Mo4Rh8Co3Ni (Cm) was studied in HSE06 (remark: doubtful: it includes the strain energy of another functional's geometry), where its formation enthalpy equals -0.21 eV per atom. FrPbCO₃F (P-6m2) was studied in r2SCAN, where its a-axis lattice constant equals 5.445 Å and its lattice constant c equals 5.057 Å. The (110) surface of Ir4CoAl5 (P4/mmm) (6.3 Å film) was studied in r2SCAN (remark: doubtful), where its largest single-site spin moment (m_max) equals 1.186 Bohr magnetons. Within PBEsol, Cl substituting for P (next to 6 Cr and 3 Nb) in NbCrP (P31m) (1 in 9) is found to have an electronic DOS in a window of about ±0.4 eV centered on the Fermi energy of 0.772 states/eV per atom, a total spin moment ms of the cell of 0.000 Bohr magnetons and a largest single-site spin moment (m_max) of 0.000 Bohr magnetons. Within WC, CaRuGa₂ (R-3m) (remark: doubtful: it includes the strain energy of another functional's geometry) is found to have a formation enthalpy of -0.35 eV per atom. A N_O center (4-fold site) in CaCu₂O₃ (Pmmn) (1 out of 24) was studied in HSE06 (remark: doubtful: the cells may differ in a second way, such as a distortion that only some of them made, so their differences needn't come from the stated change), where its substitution energy equals 3.57 eV. A neutral Se-on-Pt antisite (site 2 of 2) in Zr2Pt3Se10 (P-3m1) (45-atom cell) was studied in MVS, where its electronic DOS in a window of about ±0.4 eV centered on the Fermi energy equals 0.120 states/eV per atom. Within r2SCAN, a neutral C interstitial in Mn3Ir (Pm-3m) (32-atom cell) is found to have an electronic DOS in a window of about ±0.4 eV centered on the Fermi energy of 0.867 states/eV per atom, a spin polarization ratio near the Fermi energy of -20.38 %, a total spin moment ms of the cell of 96.1 Bohr magnetons and a largest single-site spin moment (m_max) of 4.049 Bohr magnetons. Within HISS, a F_O center in Ti₆NO (R-3) (1 out of 4) is found to have an electronic DOS in a window of about ±0.4 eV centered on the Fermi energy of 0.316 states/eV per atom. A (001)-oriented slab of Ta₂W (approximately 10 Å thick, with Ti on the outermost Ta sites) was studied in r2SCAN, where its electronic DOS in a window of about ±0.2 eV centered on the Fermi energy equals 0.792 states/eV per atom. ZrSc3Co8Al4 (Pm-3m) was studied in PBEsol, where its electronic DOS in a window of about ±0.4 eV centered on the Fermi energy equals 0.543 states/eV per atom, its G_VRH equals 73.03 GPa, its Hill-averaged Young's modulus equals 190.2 GPa, its elastic stiffness c11 equals 234.3 GPa, its elastic stiffness c12 equals 123.0 GPa and its elastic stiffness c44 equals 87.58 GPa. Ga₃B₁₅P₁₆O₂ (P3) (distant pair) was studied in PET-OMat-S (machine-learned potential) (remark: doubtful: the cells may differ in a second way, such as a distortion that only some of them made, so their differences needn't come from the stated change), where its binding energy Eb of the defect pair (negative for attraction) equals -1.410 eV. Ru substituting for Ag in AgAlTe2 (I-42d) (10% Ru) was studied in PBEsol+DMFT, where its maximum PM-phase persistent d-shell moment equals 2.459 Bohr magnetons and its instantaneous d-shell moment (maximum over sites) equals 2.593 Bohr magnetons. MgPd5Ga2 (Fmmm) was studied in r2SCAN, where its electronic DOS in a window of about ±0.4 eV centered on the Fermi energy equals 0.342 states/eV per atom. Within GAM, a V_Zn⁰ center (site 3 of 3) in Mg₃CdZn₃O₇ (R3m) (42-atom cell, μi = μi(pure element)) (remark: doubtful: it includes the strain energy of another functional's geometry) is found to have an E_f of 5.41 eV. LuHOSe (010) (P2₁/m) (3.9 Å slab) was studied in PBEsol, where its surface energy per unit area equals 0.56 J m-2. Within HSE06, BaZnO₂ (010) (Pna2₁) (3.7 Å slab) is found to have a CBM depth below vacuum of 1.04 eV. Within HSE06, a Geᵢ⁰ center in V₁₀Ge₇ (P-31m) (34-atom simulation cell, V-rich chemical potentials) (remark: doubtful: it includes the strain energy of another functional's geometry) is found to have an E_f of 1.84 eV. Sr₂NiH₅ (100) (I4mm) (5.2 Å slab) was studied in optB88-vdW, where its electronic DOS in a window of about ±0.2 eV centered on the Fermi energy equals 0.311 states/eV per atom. A V_Ni⁰ center (next to 6 Al, 4 Ni and 2 Ti) in TiMoNi₂Al₄ (Pmm2) (32-atom simulation cell) was studied in r2SCAN, where its average outward relaxation of the first-neighbor shell around the defect equals -0.012 Å and its greatest distance moved by any host atom equals 0.102 Å. Within vdW-DF3-opt2, the (001) surface of Ba2SrS3 (Immm) (13.2 Å film) (remark: doubtful: it includes the strain energy of another functional's geometry) is found to have a surface energy per unit area of 0.79 J m-2. Within r2SCAN+D3(BJ)-ATM, a Nb_Mo center in VTaMo₂O₁₀ (P4mm) (1 out of 4) is found to have an electronic DOS in a window of about ±0.4 eV centered on the Fermi energy of 0.201 states/eV per atom, a spin polarization ratio near the Fermi energy of 3.53 %, a total spin moment ms of the cell of 2.07 Bohr magnetons and a largest single-site spin moment (m_max) of 0.737 Bohr magnetons. Within LAK, a P_S center (next to 1 Hf and 2 Sn) in a sheet of HfSnS₄ (with 12.5% phosphorus) (remark: doubtful) is found to have a CBM depth below vacuum of 5.70 eV. Within HSE06, Ta₃O₇F (Cmmm) is found to have a computed largest energy gap near the Fermi level of 3.791 eV and a computed gap between the highest occupied and lowest unoccupied levels of 3.791 eV.